Simulation summary

Crystal, Case, Method, Remark, Result
"dried amorphous SiO2, with strained, exposed Si and 1.4 free OH per nm²", "reaction HfCp(NMe2)3 → Hf(C5H5)(NMe2)2* + NMe2* (opening one of the surface's Si-O bonds; HfCp(NMe2)3 = (cyclopentadienyl)tris(dimethylamido)hafnium), 1.45 nm² cell, gas at 10 Pa", transition-state theory on r2SCAN+rVV10, this method missed its lab check on sticking probabilities; a lower path may exist; an unconfirmed saddle; one patch of a glass that a learned potential made; the adsorbed molecule has a nearly broken bond; the slab has a lower form; with estimated vibrations, "log₁₀ of the net reaction rate per surface site (s⁻¹) at 150 °C, side reactions ignored 1.9; log₁₀ of the net reaction rate per surface site (s⁻¹) at 250 °C, side reactions ignored 4.0; log₁₀ of the net reaction rate per surface site (s⁻¹) at 350 °C, side reactions ignored 4.0; log₁₀ of the net reaction rate per surface site (s⁻¹) at 450 °C, side reactions ignored 4.0"
F_O defect in melt-quenched amorphous InGaZnO4 (quench rate: 3 K/ps), "at an O site originally bonded to Ga at 1.84 Å, Ga at 1.86 Å, In at 2.20 Å", HSE06 (relaxed in HSE06), a learned potential made the glass; not checked against measurements; one site in one model, (-1/+1) transition level below the conduction band -0.57 eV